Calculations on Sr5SbP2 in I4/mcm with r2SCAN+rVV10 yield a mean Bader basin volume (Sr) of 22.1 Å³, a mean Bader basin volume (Sb) of 60.2 Å³ and a mean Bader basin volume (P) of 38.6 Å³.
Calculations on La2Zn2Sn in Cmmm with r2SCAN yield a mean Bader basin volume (La) of 24.8 Å³, a mean Bader basin volume (Zn) of 22.0 Å³ and a mean Bader basin volume (Sn) of 34.9 Å³.
Calculations on HfNb2Fe in Cmcm with r2SCAN yield a mean Bader basin volume (Hf) of 15.9 Å³, a mean Bader basin volume (Nb) of 18.4 Å³ and a mean Bader basin volume (Fe) of 16.7 Å³.
With r2SCAN, we obtain for Ca4ScMg5 in P4/mmm a mean Bader basin volume (Ca) of 18.2 Å³, a mean Bader basin volume (Sc) of 21.2 Å³ and a mean Bader basin volume (Mg) of 40.3 Å³.
With r2SCAN+U, we obtain for LaYMo2O8 in I-4 a mean Bader basin volume (La) of 17.1 Å³, a mean Bader basin volume (Y) of 12.2 Å³, a mean Bader basin volume (Mo) of 11.0 Å³ and a mean Bader basin volume (O) of 13.5 Å³.
With r2SCAN+rVV10, we obtain for Sr2GeSe2S2 in P21/m a mean Bader basin volume (Sr) of 19.2 Å³, a mean Bader basin volume (Ge) of 13.3 Å³, a mean Bader basin volume (Se) of 36.7 Å³ and a mean Bader basin volume (S) of 29.0 Å³.
With r2SCAN, we obtain for La5Co2 in C2/c a mean Bader basin volume (La) of 29.7 Å³ and a mean Bader basin volume (Co) of 25.8 Å³.
With r2SCAN, we obtain for Ti2NiPtGe2 in Pm a mean Bader basin volume (Ti) of 10.3 Å³, a mean Bader basin volume (Ni) of 15.6 Å³, a mean Bader basin volume (Pt) of 23.7 Å³ and a mean Bader basin volume (Ge) of 18.6 Å³.
Calculations on Hf3Ti3GaSb2 in P-62m with r2SCAN yield a mean Bader basin volume (Hf) of 17.9 Å³, a mean Bader basin volume (Ti) of 12.8 Å³, a mean Bader basin volume (Ga) of 22.6 Å³ and a mean Bader basin volume (Sb) of 30.1 Å³.
With r2SCAN+rVV10, we obtain for (Cl3)(AsF6) in P21/c a mean Bader basin volume (As) of 5.0 Å³, a mean Bader basin volume (Cl) of 24.0 Å³ and a mean Bader basin volume (F) of 15.1 Å³.
Calculations on Cs2HgSiTe4 in I-42m with r2SCAN+rVV10 yield a mean Bader basin volume (Cs) of 35.6 Å³, a mean Bader basin volume (Hg) of 29.2 Å³, a mean Bader basin volume (Si) of 16.7 Å³ and a mean Bader basin volume (Te) of 45.7 Å³.
Calculations on Ca3Ir2Ge2 in Pbcm with r2SCAN yield a mean Bader basin volume (Ca) of 14.2 Å³, a mean Bader basin volume (Ir) of 28.9 Å³ and a mean Bader basin volume (Ge) of 25.3 Å³.
Calculations on PbSn3S6 in P21/m with r2SCAN+rVV10 yield a mean Bader basin volume (Pb) of 23.3 Å³, a mean Bader basin volume (Sn) of 18.4 Å³ and a mean Bader basin volume (S) of 27.1 Å³.
With r2SCAN, we obtain for La2InSbO7 in Imma a mean Bader basin volume (La) of 18.2 Å³, a mean Bader basin volume (In) of 12.0 Å³, a mean Bader basin volume (Sb) of 9.3 Å³ and a mean Bader basin volume (O) of 14.0 Å³.
With r2SCAN+rVV10, we obtain for NaAg2BiI6 in R3 a mean Bader basin volume (Na) of 10.1 Å³, a mean Bader basin volume (Ag) of 21.0 Å³, a mean Bader basin volume (Bi) of 24.5 Å³ and a mean Bader basin volume (I) of 46.2 Å³.
With r2SCAN, we obtain for Sr2Au3Sn4Ge in P-4m2 a mean Bader basin volume (Sr) of 20.7 Å³, a mean Bader basin volume (Au) of 29.2 Å³, a mean Bader basin volume (Sn) of 25.2 Å³ and a mean Bader basin volume (Ge) of 24.2 Å³.
Calculations on VRhSn in F-43m with r2SCAN yield a mean Bader basin volume (V) of 11.8 Å³, a mean Bader basin volume (Rh) of 21.8 Å³ and a mean Bader basin volume (Sn) of 20.8 Å³.
With r2SCAN+rVV10, we obtain for Ag5BiTe6 in C2/m a mean Bader basin volume (Ag) of 19.8 Å³, a mean Bader basin volume (Bi) of 25.4 Å³ and a mean Bader basin volume (Te) of 30.7 Å³.
With r2SCAN, we obtain for TiCu3Zn in Cmcm a mean Bader basin volume (Ti) of 10.1 Å³, a mean Bader basin volume (Cu) of 13.6 Å³ and a mean Bader basin volume (Zn) of 12.9 Å³.
Calculations on CsTl(SeO4)2 in R-3 with r2SCAN yield a mean Bader basin volume (Cs) of 37.2 Å³, a mean Bader basin volume (Tl) of 15.3 Å³, a mean Bader basin volume (Se) of 8.6 Å³ and a mean Bader basin volume (O) of 16.9 Å³.
With r2SCAN, we obtain for SrMoON2 in Pmc21 a mean Bader basin volume (Sr) of 16.2 Å³, a mean Bader basin volume (Mo) of 10.3 Å³, a mean Bader basin volume (O) of 13.4 Å³ and a mean Bader basin volume (N) of 14.2 Å³.
Calculations on Ti3IrO in Cmcm with r2SCAN yield a mean Bader basin volume (Ti) of 10.4 Å³, a mean Bader basin volume (Ir) of 25.7 Å³ and a mean Bader basin volume (O) of 10.1 Å³.
Calculations on CrNiAl12 in Amm2 with r2SCAN yield a mean Bader basin volume (Cr) of 23.8 Å³, a mean Bader basin volume (Ni) of 27.1 Å³ and a mean Bader basin volume (Al) of 13.4 Å³.
Calculations on Ti6NiSb2 in P-62m with r2SCAN yield a mean Bader basin volume (Ti) of 12.8 Å³, a mean Bader basin volume (Ni) of 21.7 Å³ and a mean Bader basin volume (Sb) of 29.4 Å³.
With r2SCAN, we obtain for NiIr2 in Immm a mean Bader basin volume (Ni) of 9.6 Å³ and a mean Bader basin volume (Ir) of 14.7 Å³.
With r2SCAN, we obtain for YTiZn4 in F-43m a mean Bader basin volume (Y) of 15.8 Å³, a mean Bader basin volume (Ti) of 15.1 Å³ and a mean Bader basin volume (Zn) of 17.7 Å³.
Calculations on Cr2Pd2C in R-3m with r2SCAN yield a mean Bader basin volume (Cr) of 9.2 Å³, a mean Bader basin volume (Pd) of 16.7 Å³ and a mean Bader basin volume (C) of 9.5 Å³.
Calculations on Fe4O5F3 in P1 with r2SCAN+U yield a mean Bader basin volume (Fe) of 7.5 Å³, a mean Bader basin volume (O) of 12.7 Å³ and a mean Bader basin volume (F) of 11.9 Å³.
With r2SCAN, we obtain for Y2SiO5 in Pnma a mean Bader basin volume (Y) of 12.2 Å³, a mean Bader basin volume (Si) of 2.8 Å³ and a mean Bader basin volume (O) of 14.3 Å³.
With r2SCAN, we obtain for Ti2NbC2 in C2/c a mean Bader basin volume (Ti) of 10.5 Å³, a mean Bader basin volume (Nb) of 15.7 Å³ and a mean Bader basin volume (C) of 13.0 Å³.
With r2SCAN+U, we obtain for AgNiF6 in R-3 a mean Bader basin volume (Ag) of 12.6 Å³, a mean Bader basin volume (Ni) of 6.9 Å³ and a mean Bader basin volume (F) of 13.1 Å³.
Calculations on Ba6NiIn2 in P21/c with r2SCAN yield a mean Bader basin volume (Ba) of 40.0 Å³, a mean Bader basin volume (Ni) of 33.9 Å³ and a mean Bader basin volume (In) of 68.8 Å³.